Computed values

According to LAK on r²SCAN geometries, InN (space group P63mc) doped with 2.0×10²¹ cm⁻³ Se (6.25% of the N sublattice) (without spin-orbit coupling, periodic arrangement of neutral dopant atoms, undoped bulk r2SCAN cell dimensions) (remark: the same calculation in HSE06 missed its lab check) has a rigid-band blue shift of the absorption edge of the undoped host at the same electron density of 2.276 eV, an optical mass for the same number of electrons added to the frozen bands of the undoped host of 0.556 m_e and a rigid-band unscreened plasma energy of the pristine host at equal electron density of 2.23 eV.
According to HSE06, the C-Hf pair (C_{Si}–Hf_{Si}) in beta-trisilicon tetranitride (net spin moment: 1 μB for charge -1, 0 μB for charge -2) (remark: it has rearranged away from the named sites; the carrier changes its orbital on the way; one vibration describes it poorly; such barriers missed their lab check, and real ones can be far lower) has a classical barrier for electron capture at charge state -1 (configuration-coordinate diagram) of 0.04 eV, an E_b (Marcus), electron capture, q = -1 of 0.02 eV and a Marcus barrier height for hole trapping at the defect with charge -2 of 0.25 eV.
According to HSE06, Si on Hf's site near the interface of amorphous HfO2 on amorphous SiO2 (0.3 Å into the amorphous HfO2 from interface 2, at a site bonded to 7 O) (remark: one site in one model; this method missed its lab check) has an isotropic 177Hf hyperfine splitting constant of the atom bearing the most spin density, in the -1 charge state of -33.0 MHz.
At the ωB97M-V/SMD//B3LYP-D4 with 12 explicit outer waters plus a DLPNO-CCSD(T) correction found without them level, the aqueous equilibrium [Al(H2O)6]³⁺ + C2H4NO2⁻ ⇌ [Al(C2H4NO2)(H2O)4]²⁺ + 2 H2O (ligand, in any protonation state: glycinate) (remark: the same calculation in ωB97M-V/SMD missed its lab check; the method's mean absolute error on like measurements is 2.3 log units) shows a log₁₀ K_bind (25 °C) of 9.0.
At the HSE06 level, V_N defect in the interface region of Si3N4 on GaN(1-100) (3-coordinated site (all Si) in amorphous Si3N4, 1.3 Å away from interface 2) (remark: one site in one model; one charge is only metastable; not converged with the cell's size; this method missed its lab check) shows a +1/-1 trap level above the valence band edge of amorphous Si3N4 of 2.77 eV, a trap depth below the conduction band of amorphous Si3N4, +1/-1 transition of 1.68 eV, a thermodynamic charge-state transition energy (0/-1) from the valence band top of GaN of 3.44 eV, a trap level (0/-1) below E_C of GaN of -0.23 eV, a 0/-1 trap level above the valence band edge of amorphous Si3N4 of 2.45 eV and a trap depth below the conduction band of amorphous Si3N4, 0/-1 transition of 2.00 eV.
At the G0W0@ωB97X-D3(BJ)//ωB97X-D3(BJ) level, gaseous Li(dmae) (name: (2-dimethylaminoethoxo)lithium) (remark: not checked against measurements) shows an ionization energy of occupied level 14, counted from the highest, degenerate levels grouped of 23.3 eV, an ionization energy of occupied level 15, counted from the highest, degenerate levels grouped of 27.7 eV and an ionization energy of occupied level 16, counted from the highest, degenerate levels grouped of 29.1 eV.
At the DD-PBE0 on HSE06 geometries level, the Zr-vacancy pair (Zr_{Hf}–Vac_{O}) in monoclinic hafnium dioxide (space group No. 14) (charge -1, spin 1/2, on the O site with 4 Hf at a mean 2.20 Å, about C1 symmetry, nucleus: Hf with 7 O at 2.04 to 2.25 Å, 5.74 Å from the atom with the most spin) shows a net unpaired spin inside the atomic Voronoi polyhedron of 0.007 electrons.
At the binary-encounter-Bethe (BEB) theory on G0W0 levels//ωB97X-D3(BJ) level, gaseous SiMe3(NiPr2) (name: (diisopropylamino)trimethylsilane) (remark: this method missed its lab check) shows a peak electron-impact total ionization cross section (TICS) of 33.6 Å².